First-principles data

| Compound | Space group | Method | Result | expt. |
|---|---|---|---|---|
| wurtzite lithium fluoride | #186 | PBEsol | a-axis length 3.096 angstrom; lattice constant c 4.810 angstrom; ρ 2.158 g/cc; mean NN distance 1.864 angstrom | LiF (cubic, Fm-3m): density = 2.635 g/cm³ (293 K) |
| GeMgY | #63 | vdW-DF-cx | density of states within about 0.2 eV of the Fermi energy 0.558 states/eV per atom | - |